gaseous TaF2Cl2⁻, singlet, anion of: dichlorodifluorotantalum by ωB97X-D3(BJ) => center-to-ligand Ta-F separation 1.905 Å, center-to-ligand Ta-Cl separation 2.370 Å, Cl–Ta–Cl angle 180 deg, θ_Cl-Ta-F 90 deg, F–Ta–F angle 180 deg
encounter complex for gas-phase conversion of TaF₅ and SiH(CH₃)₃ into TaHF₄ and SiF(CH₃)₃ by ligand exchange, spin-zero state by ωB97X-D3(BJ) => interatomic distance R(Ta-F) for the bond cleaved during the reaction 1.89 Å, Mayer bond order of the Ta–F bond broken in the reaction 0.97, interatomic distance R(Si-H) for the bond cleaved during the reaction 1.53 Å, Mayer bond order of the Si–H bond broken in the reaction 0.65, Ta–H distance (bond formed in the reaction) 2.04 Å, Mayer bond order of the Ta–H bond formed in the reaction 0.27